DFT results

Q: What does DFT-PBEsol give for aluminum substituting for silicon (site 2 of 3) in SiO2 (silicon(IV) oxide) [C2/m, #12] (1 in 12)?
A: The cell spin magnetic moment is 1 Bohr magnetons and the largest local spin magnetic moment μ_spin is 0.134 Bohr magnetons.

Q: What does DFT-HSE06 give for a Cd4HgS2Se3(11-20) slab [R3m, #160] (8.5 Å film)?
A: The calculated E_gap is 2.11 eV.

Task: estimate the LDA+U result for Cu2CdO4 [I41/a, #88].
Answer: calculated largest energy gap near the Fermi level 0.306 eV and calculated E_gap (HOMO-LUMO) 0.306 eV

Q: What does DFT-PBEsol give for Y6P2As3Sb [C2/m, #12]?
A: The bulk modulus is 81 GPa.